{"formula": "fluorinated monoclinic HfO2(-111), with 18.3 F per nm², after adding 6.1 HF per nm²", "case": "one impact of a neutral 50 eV Ar atom, incident along the normal, aimed at a point 0.1 Å from the highest Hf atom, on a line that passes 1.11 Å from F 1.6 Å above the top and 1.72 Å from F 1.2 Å above the top, slab at 0 K, depths below the host's highest atom, negative above it", "xc": "r²SCAN molecular dynamics", "remark": "one trajectory, not a mean", "depth of the impinging particle after 0.8 fs of simulation time [Å]": -4.60, "depth of the impinging particle after 5 fs of simulation time [Å]": -3.95, "depth of the impinging particle after 9.2 fs of simulation time [Å]": -3.30, "depth of the impinging particle after 13.6 fs of simulation time [Å]": -2.65, "depth of the impinging particle after 18.5 fs of simulation time [Å]": -2.02, "depth of the impinging particle after 25.2 fs of simulation time [Å]": -1.46}